Simulation summary

r²SCAN run on YNiRh2 [R-3m] finished: reflectance (λ = 450 nm) = 61 %, reflectance (λ = 550 nm) = 63 %, reflectance (λ = 633 nm) = 70 %, reflectance (λ = 650 nm) = 70 %
r²SCAN run on ordered Sc3PTe1.5Se0.5 [C2/m] finished: bare plasma frequency ω_pl = 2.38 eV, rms band velocity at the Fermi level = 3.50 ×10⁵ m/s, product of electrical resistivity ρ and carrier mean free path λ = 32.4 ×10⁻¹⁶ Ω m², lowest free-carrier plasma energy = 1.61 eV, maximum plasma frequency = 3.09 eV, best-axis ρλ = 21.0 ×10⁻¹⁶ Ω m²
r²SCAN run on Ir1 O7 Pr3 [Cmcm] finished: n-type DOS effective mass = 6.2 m₀, CB effective density of states at 300 K = 3.9e+20 cm⁻³, energy offset of the next same-spin conduction band = 0.00 eV, effective hole mass = 5.2 m₀, hole density-of-states effective mass = 6.8 m₀, effective DOS N_v (T = 300 K) = 4.5e+20 cm⁻³
HSE06 run on Ca5 Sn2 Te2 [Cmce] finished: computed min. direct gap = 1.33 eV, computed E_g^SOC = 1.25 eV, computed direct band gap with SOC = 1.31 eV